With r²SCAN, we obtain for Ti on Hf's site next to interstitial H in monoclinic HfO2 [P21/c] (in its lowest form at each charge) (remark: the supercell may bias an open shell's anisotropy; not checked against measurements) a rate of change of formation energy with (001) in-plane biaxial tensile strain at charge 0 of -3 meV/% and a dE_f/dε (uniaxial stress ∥ [100], tensile ε > 0, q = 0) of -11 meV/%.
Calculations on F on O's site in HfZrO4 [Pc] (an ordered alloy, in its lowest form at each charge) with HSE (remark: the supercell may bias an open shell's anisotropy; not checked against measurements) yield a rate of change of formation energy with (001) in-plane biaxial tensile strain at charge 0 of -25 meV/% and a dE_f/dε (uniaxial stress ∥ [100], tensile ε > 0, q = 0) of 5 meV/%.
Calculations on Ca on Ga's site in beta-Ga2O3 [C2/m] (in its lowest form at each charge) with HSE (remark: the supercell may bias an open shell's anisotropy; not checked against measurements) yield a rate of change of formation energy with (001) in-plane biaxial tensile strain at charge 0 of -230 meV/% and a dE_f/dε (uniaxial stress ∥ [100], tensile ε > 0, q = 0) of -51 meV/%.
With r²SCAN, we obtain for silicon-site copper in quartz (O2Si) [P3_221] (ground-state configuration in each charge state) (remark: the supercell may bias an open shell's anisotropy; not checked against measurements) a rate of change of formation energy with (001) in-plane biaxial tensile strain at charge 0 of -10 meV/%, a dE_f/dε for uniaxial stress ∥ [100] (ε > 0 in tension, q = 0, min. over orientations) of -5 meV/% and a rate of change of the formation energy with uniaxial-stress tensile strain along [100], q = 0, highest value over orientations of -3 meV/%.